Simulation summary

CrN(100) on top of SrCN₂(01-12)
functional: r²SCAN+rVV10 with HSE06 band edges
valence band offset of CrN with respect to SrCN₂: 1.39 eV
conduction band offset of CrN with respect to SrCN₂: -1.40 eV

ZnTiO₃(0001) on top of GeSe(100)
functional: r²SCAN+rVV10 with HSE06 band edges
valence band offset of ZnTiO₃ with respect to GeSe: -2.09 eV
conduction band offset of ZnTiO₃ with respect to GeSe: 1.33 eV